{"compound": "Cd₄Au₄In₃Sn", "space_group": "P4̄3m", "method": "r²SCAN", "remark": "doubtful", "excess enthalpy over a mechanical mixture of F4̄3m CdAuSn and F4̄3m CdAuIn [meV per atom]": -3.558}
{"compound": "Cd₄Au₄InSn₃", "space_group": "P4̄3m", "method": "GGA-PBEsol", "remark": "doubtful", "excess enthalpy over a mechanical mixture of F4̄3m CdAuSn and F4̄3m CdAuIn [meV per atom]": 0.035}
{"compound": "Cd₂Au₂InSn", "space_group": "P4̄m2", "method": "HSE06", "remark": "doubtful: it includes the strain energy of another functional's geometry", "excess enthalpy over a mechanical mixture of F4̄3m CdAuSn and F4̄3m CdAuIn [meV per atom]": -1.111}